r²SCAN run on La₂Pd₄Zn₅ (#69) finished: free-carrier plasma frequency = 3.19 eV, rms electron group velocity at EF = 4.11 ×10⁵ m/s, product of electrical resistivity ρ and carrier mean free path λ = 21.7 ×10⁻¹⁶ Ω m², lowest Drude plasma frequency = 2.83 eV, largest intraband plasma frequency = 3.56 eV, resistivity–mean free path product along the best axis = 19.2 ×10⁻¹⁶ Ω m²
r²SCAN run on Sc4Pt3Cu (R-3m) finished: free-carrier plasma frequency = 4.65 eV, rms electron group velocity at EF = 5.18 ×10⁵ m/s, product of electrical resistivity ρ and carrier mean free path λ = 12.6 ×10⁻¹⁶ Ω m², lowest Drude plasma frequency = 4.64 eV, largest intraband plasma frequency = 4.65 eV, resistivity–mean free path product along the best axis = 12.5 ×10⁻¹⁶ Ω m²
r²SCAN run on CeEuAu₂ (#11) finished: free-carrier plasma frequency = 2.83 eV, rms electron group velocity at EF = 3.09 ×10⁵ m/s, product of electrical resistivity ρ and carrier mean free path λ = 21.3 ×10⁻¹⁶ Ω m², lowest Drude plasma frequency = 2.58 eV, largest intraband plasma frequency = 2.99 eV, resistivity–mean free path product along the best axis = 20.0 ×10⁻¹⁶ Ω m²
r²SCAN run on PbPt₂O₄ (#2) finished: free-carrier plasma frequency = 2.64 eV, rms electron group velocity at EF = 3.21 ×10⁵ m/s, product of electrical resistivity ρ and carrier mean free path λ = 28.5 ×10⁻¹⁶ Ω m², lowest Drude plasma frequency = 1.51 eV, largest intraband plasma frequency = 3.95 eV, resistivity–mean free path product along the best axis = 17.5 ×10⁻¹⁶ Ω m²
r²SCAN run on Y₆NiRh (#26) finished: free-carrier plasma frequency = 1.28 eV, rms electron group velocity at EF = 1.36 ×10⁵ m/s, product of electrical resistivity ρ and carrier mean free path λ = 45.9 ×10⁻¹⁶ Ω m², lowest Drude plasma frequency = 1.13 eV, largest intraband plasma frequency = 1.38 eV, resistivity–mean free path product along the best axis = 39.9 ×10⁻¹⁶ Ω m²
r²SCAN run on Ni2RhZn6 (P-3m1) finished: free-carrier plasma frequency = 5.29 eV, rms electron group velocity at EF = 5.18 ×10⁵ m/s, product of electrical resistivity ρ and carrier mean free path λ = 10.6 ×10⁻¹⁶ Ω m², lowest Drude plasma frequency = 4.40 eV, largest intraband plasma frequency = 5.68 eV, resistivity–mean free path product along the best axis = 9.34 ×10⁻¹⁶ Ω m²
r²SCAN run on NbV3Cr4 (P4/mmm) finished: free-carrier plasma frequency = 5.63 eV, rms electron group velocity at EF = 4.19 ×10⁵ m/s, product of electrical resistivity ρ and carrier mean free path λ = 7.19 ×10⁻¹⁶ Ω m², lowest Drude plasma frequency = 5.57 eV, largest intraband plasma frequency = 5.66 eV, resistivity–mean free path product along the best axis = 7.02 ×10⁻¹⁶ Ω m²
r²SCAN run on Y₃Pt₂Sn₃ (#63) finished: free-carrier plasma frequency = 2.69 eV, rms electron group velocity at EF = 4.77 ×10⁵ m/s, product of electrical resistivity ρ and carrier mean free path λ = 35.2 ×10⁻¹⁶ Ω m², lowest Drude plasma frequency = 2.09 eV, largest intraband plasma frequency = 3.25 eV, resistivity–mean free path product along the best axis = 26.5 ×10⁻¹⁶ Ω m²
r²SCAN run on Pt₁₉Ge₁₂ (#5) finished: free-carrier plasma frequency = 2.37 eV, rms electron group velocity at EF = 3.44 ×10⁵ m/s, product of electrical resistivity ρ and carrier mean free path λ = 32.6 ×10⁻¹⁶ Ω m², lowest Drude plasma frequency = 1.99 eV, largest intraband plasma frequency = 2.60 eV, resistivity–mean free path product along the best axis = 28.5 ×10⁻¹⁶ Ω m²
r²SCAN+rVV10 run on KNiAs (C2/m) finished: free-carrier plasma frequency = 2.03 eV, rms electron group velocity at EF = 2.68 ×10⁵ m/s, product of electrical resistivity ρ and carrier mean free path λ = 35.1 ×10⁻¹⁶ Ω m², lowest Drude plasma frequency = 1.37 eV, largest intraband plasma frequency = 2.74 eV, resistivity–mean free path product along the best axis = 23.1 ×10⁻¹⁶ Ω m²
r²SCAN run on Y₄RhPd₃ (#25) finished: free-carrier plasma frequency = 4.05 eV, rms electron group velocity at EF = 4.55 ×10⁵ m/s, product of electrical resistivity ρ and carrier mean free path λ = 14.5 ×10⁻¹⁶ Ω m², lowest Drude plasma frequency = 2.86 eV, largest intraband plasma frequency = 4.88 eV, resistivity–mean free path product along the best axis = 10.5 ×10⁻¹⁶ Ω m²
r²SCAN run on LaYSc₂S₄ (#10) finished: free-carrier plasma frequency = 5.46 eV, rms electron group velocity at EF = 6.73 ×10⁵ m/s, product of electrical resistivity ρ and carrier mean free path λ = 11.9 ×10⁻¹⁶ Ω m², lowest Drude plasma frequency = 5.29 eV, largest intraband plasma frequency = 5.74 eV, resistivity–mean free path product along the best axis = 10.8 ×10⁻¹⁶ Ω m²
r²SCAN+rVV10 run on Sb₂Te₃ (#43) finished: free-carrier plasma frequency = 0.40 eV, rms electron group velocity at EF = 3.08 ×10⁵ m/s, lowest Drude plasma frequency = 0.14 eV, largest intraband plasma frequency = 0.53 eV, resistivity–mean free path product along the best axis = 637 ×10⁻¹⁶ Ω m²
r²SCAN run on Ir₂B₃ (#194) finished: free-carrier plasma frequency = 4.70 eV, rms electron group velocity at EF = 6.41 ×10⁵ m/s, product of electrical resistivity ρ and carrier mean free path λ = 14.8 ×10⁻¹⁶ Ω m², lowest Drude plasma frequency = 2.16 eV, largest intraband plasma frequency = 5.55 eV, resistivity–mean free path product along the best axis = 10.7 ×10⁻¹⁶ Ω m²
r²SCAN run on Fe6NiGe (C2/m) finished: free-carrier plasma frequency = 5.32 eV, rms electron group velocity at EF = 4.26 ×10⁵ m/s, product of electrical resistivity ρ and carrier mean free path λ = 10.7 ×10⁻¹⁶ Ω m², lowest Drude plasma frequency = 4.87 eV, largest intraband plasma frequency = 5.61 eV, resistivity–mean free path product along the best axis = 9.36 ×10⁻¹⁶ Ω m²
r²SCAN run on Ti₆Rh₅Ge (#71) finished: free-carrier plasma frequency = 3.02 eV, rms electron group velocity at EF = 2.71 ×10⁵ m/s, product of electrical resistivity ρ and carrier mean free path λ = 16.6 ×10⁻¹⁶ Ω m², lowest Drude plasma frequency = 2.35 eV, largest intraband plasma frequency = 3.85 eV, resistivity–mean free path product along the best axis = 11.6 ×10⁻¹⁶ Ω m²
r²SCAN run on Pt₃Sn₄ (#166) finished: free-carrier plasma frequency = 6.09 eV, rms electron group velocity at EF = 9.93 ×10⁵ m/s, product of electrical resistivity ρ and carrier mean free path λ = 13.5 ×10⁻¹⁶ Ω m², lowest Drude plasma frequency = 4.60 eV, largest intraband plasma frequency = 6.72 eV, resistivity–mean free path product along the best axis = 11.2 ×10⁻¹⁶ Ω m²
r²SCAN run on Cr3Ni5 (Cmmm) finished: free-carrier plasma frequency = 3.58 eV, rms electron group velocity at EF = 2.46 ×10⁵ m/s, product of electrical resistivity ρ and carrier mean free path λ = 10.9 ×10⁻¹⁶ Ω m², lowest Drude plasma frequency = 3.24 eV, largest intraband plasma frequency = 3.83 eV, resistivity–mean free path product along the best axis = 9.73 ×10⁻¹⁶ Ω m²
r²SCAN run on Nb₁₂In₃Sb (#47) finished: free-carrier plasma frequency = 2.97 eV, rms electron group velocity at EF = 2.06 ×10⁵ m/s, product of electrical resistivity ρ and carrier mean free path λ = 12.8 ×10⁻¹⁶ Ω m², lowest Drude plasma frequency = 2.93 eV, largest intraband plasma frequency = 3.02 eV, resistivity–mean free path product along the best axis = 12.5 ×10⁻¹⁶ Ω m²
r²SCAN run on Gd2Co12P7 (P-6) finished: free-carrier plasma frequency = 1.41 eV, rms electron group velocity at EF = 1.63 ×10⁵ m/s, product of electrical resistivity ρ and carrier mean free path λ = 46.8 ×10⁻¹⁶ Ω m², lowest Drude plasma frequency = 1.36 eV, largest intraband plasma frequency = 1.49 eV, resistivity–mean free path product along the best axis = 39.7 ×10⁻¹⁶ Ω m²
r²SCAN run on Tb₂RuGe₂ (#12) finished: free-carrier plasma frequency = 1.98 eV, rms electron group velocity at EF = 2.35 ×10⁵ m/s, product of electrical resistivity ρ and carrier mean free path λ = 32.5 ×10⁻¹⁶ Ω m², lowest Drude plasma frequency = 1.66 eV, largest intraband plasma frequency = 2.20 eV, resistivity–mean free path product along the best axis = 25.3 ×10⁻¹⁶ Ω m²
r²SCAN run on Ca₃Y₃Pd₄ (#38) finished: free-carrier plasma frequency = 2.60 eV, rms electron group velocity at EF = 3.01 ×10⁵ m/s, product of electrical resistivity ρ and carrier mean free path λ = 24.7 ×10⁻¹⁶ Ω m², lowest Drude plasma frequency = 2.33 eV, largest intraband plasma frequency = 2.92 eV, resistivity–mean free path product along the best axis = 21.8 ×10⁻¹⁶ Ω m²
r²SCAN run on Ag₂GaAl₃ (#11) finished: free-carrier plasma frequency = 5.58 eV, rms electron group velocity at EF = 9.30 ×10⁵ m/s, product of electrical resistivity ρ and carrier mean free path λ = 15.6 ×10⁻¹⁶ Ω m², lowest Drude plasma frequency = 4.52 eV, largest intraband plasma frequency = 6.72 eV, resistivity–mean free path product along the best axis = 11.1 ×10⁻¹⁶ Ω m²
r²SCAN run on HfTa₂Pd₉ (#139) finished: free-carrier plasma frequency = 4.21 eV, rms electron group velocity at EF = 5.80 ×10⁵ m/s, product of electrical resistivity ρ and carrier mean free path λ = 17.1 ×10⁻¹⁶ Ω m², lowest Drude plasma frequency = 3.08 eV, largest intraband plasma frequency = 4.67 eV, resistivity–mean free path product along the best axis = 13.6 ×10⁻¹⁶ Ω m²